DFT results

With r²SCAN, we obtain for an O atom (bonded to 2 In and 2 Zn; 2.54 Å from the defect) at interstitial H (charge +1; as a hydroxyl; nearest metals Zn at 2.5 Å, Zn at 2.5 Å, In at 2.6 Å, Zn at 2.7 Å and Ga at 3.1 Å) in amorphous-phase InGaZnO4 (remark: not checked against measurements; a learned potential made the glass; includes a lasting rearrangement of the glass; without the cell's charged background, about 0.2 eV higher per unit of positive charge; with the core hole its sign may differ) an initial-state ΔBE(O 1s) vs. the O mean in the defect-free film of 0.21 eV and a ΔE_B(O 1s, initial state) with respect to the same site in the defect-free cell of -0.28 eV.

With r²SCAN, we obtain for an O atom (bonded to 3 In and 1 Ga; 3.65 Å from the defect) at interstitial H (charge -1; as a hydroxyl; nearest metals In at 2.6 Å, Ga at 2.6 Å, In at 2.8 Å, In at 2.8 Å and In at 3.1 Å) in amorphous In-Ga oxide (In:Ga = 3:1) (remark: not checked against measurements; a learned potential made the glass; it may ionize in a larger cell; metals trap two of the electrons, and in HSE06 such forms are almost never as stable as charge +1; includes a lasting rearrangement of the glass; without the cell's charged background, about 0.2 eV higher per unit of positive charge; with the core hole its sign may differ) an initial-state ΔBE(O 1s) vs. the O mean in the defect-free film of 0.50 eV and a ΔE_B(O 1s, initial state) with respect to the same site in the defect-free cell of 0.25 eV.

Calculations on an O atom (neighbours Zn at 2.02 Å (which has 4 O), Zn at 2.04 Å (4 O), In at 2.13 Å (5 O), In at 2.57 Å (6 O), In at 2.62 Å (5 O); 1.77 Å from the defect) at an O vacancy (charge +2; the missing O was bonded to 3 In and 1 Zn; nearest metals In at 2.0 Å, In at 2.2 Å, In at 2.6 Å, Zn at 2.8 Å and Zn at 2.9 Å) in amorphous InZnO_x (In/Zn = 1/3) with r²SCAN (remark: not checked against measurements; a learned potential made the glass; includes a lasting rearrangement of the glass; without the cell's charged background, about 0.2 eV higher per unit of positive charge; with the core hole its sign may differ) yield an initial-state ΔBE(O 1s) vs. the O mean in the defect-free film of 0.13 eV and a ΔE_B(O 1s, initial state) with respect to the same site in the defect-free cell of 0.48 eV.